Computed values

[HSE06] Nb3MoAl4 [#25]: computed band gap = 0.0 eV